Within LAK, 1T-TiSe₂ (crystal structure from r2SCAN) (remark: without dispersion, so weakly bound layers or chains may lie too far apart; it has a gap, or nearly one, in some functional, so may be no metal; the lattice has imaginary phonons at 295 K in one or more functionals) is found to have a mean Fermi velocity of 3.62 ×10⁵ m/s.
Within LAK, beta′-TaRu (crystal structure from r2SCAN) (remark: the lattice has imaginary phonons at 295 K in one or more functionals) is found to have a mean Fermi velocity of 6.00 ×10⁵ m/s.
Zr₅Te₄ in I4/m, #87 (crystal structure from r2SCAN) was studied in DFT-r2SCAN, where its mean Fermi velocity equals 3.18 ×10⁵ m/s.
Within DFT-PBEsol, Hf₂Pd in Fd3̄m, #227 (crystal structure from r2SCAN) (remark: it has a gap, or nearly one, in some functional, so may be no metal) is found to have a mean Fermi velocity of 1.90 ×10⁵ m/s.
Cr5B3 in I4/mcm (r2SCAN structure) was studied in DFT-r2SCAN, where its mean Fermi velocity equals 3.35 ×10⁵ m/s.
Within DFT-r2SCAN, PdGa₅ in I4/mcm, #140 (crystal structure from r2SCAN) is found to have a mean Fermi velocity of 9.97 ×10⁵ m/s.
Within LAK, Pt₅CdP in P4/mmm, #123 (crystal structure from r2SCAN) is found to have a mean Fermi velocity of 6.40 ×10⁵ m/s.
Within DFT-HSE06, LuPtIn in P6̄2m, #189 (crystal structure from r2SCAN) is found to have a mean Fermi velocity of 6.07 ×10⁵ m/s.
Within LAK, LuAu2 in I4/mmm (r2SCAN structure) is found to have a mean Fermi velocity of 8.82 ×10⁵ m/s.
YNi₂P₂ in I4/mmm, #139 (crystal structure from r2SCAN) was studied in DFT-r2SCAN, where its mean Fermi velocity equals 5.72 ×10⁵ m/s.
La₃Ga₄Cl in I4/mcm, #140 (crystal structure from r2SCAN) was studied in r2SCAN+SOC, where its mean Fermi velocity equals 4.66 ×10⁵ m/s.
Within DFT-PBEsol, Y5Ir2 in C2/c (r2SCAN structure, axes b < c < a) is found to have a mean Fermi velocity of 1.98 ×10⁵ m/s.
MgCu₄Sn in F4̄3m, #216 (crystal structure from r2SCAN) was studied in DFT-PBEsol, where its mean Fermi velocity equals 8.40 ×10⁵ m/s.
Within DFT-HSE06, Zr₃Pd₄ in R3̄, #148 (crystal structure from r2SCAN) is found to have a mean Fermi velocity of 3.74 ×10⁵ m/s.
Within LAK, Heusler LiAg₂In in Fm3̄m, #225 (crystal structure from r2SCAN) is found to have a mean Fermi velocity of 13.6 ×10⁵ m/s.
Within DFT-PBEsol, NbNiB in Cmcm (r2SCAN structure, axes c < a < b) is found to have a mean Fermi velocity of 3.60 ×10⁵ m/s.